Computed values

With HISS, we obtain for O interstitial in low-density amorphous InGaZnO<sub>4</sub> (5.24 g/cm³) (remark: a learned potential made the glass; not checked against measurements, and a related check on crystals missed) a standard deviation over sites of the transition level (0/-2) of 0.22 eV and a standard deviation over sites of the transition level above valence band (0/-2) of 0.23 eV.